Computed values

Compound  Symmetry  Case  Functional  Remark  Result
In5RbS8  C2/m, no. 12  S-site As (site 2 of 4), 12.5% As-doped  r2SCAN+rVV10  doubtful: the moment doesn't fit the electron count, so bands are partly filled on this k-mesh  calculated largest energy gap near the Fermi level 0.478 eV; calculated gap between the highest occupied and lowest unoccupied levels 0.000 eV
AlCo6Fe5  -  (001)-oriented slab, slab thickness ca. 12 Å, Miller indices {110} in the underlying cubic lattice, Ir substitution at the outermost Co positions  r²SCAN  -  work function Φ 5.1 eV
TaCaGe  P4/nmm, no. 129  -  HSE  -  density of states N(E) averaged over approximately EF ± 0.2 eV 0.394 states/eV per atom
CdNa2STe(11-20) slab  P3m1, no. 156  film 4.6 angstroms in thickness  N12-SX  -  calculated Eg 2.8 eV
AuMoV2(110) slab  P4/mmm, no. 123  film 4.4 angstroms in thickness  GGA-PBEsol  -  surface energy σ 2.2 J m-2
Ir7Fe5  Cmmm, no. 65  -  PET-OMat-S (machine-learned potential)  not the ground state  B0 216 GPa
MoHf2Si2  P4/mbm, no. 127  -  OFR2  -  density of states N(E) averaged over approximately EF ± 0.4 eV 0.349 states/eV per atom
Au3In  Pm-3m  -  HSE  doubtful  density of states N(E) averaged over approximately EF ± 0.4 eV 0.291 states/eV per atom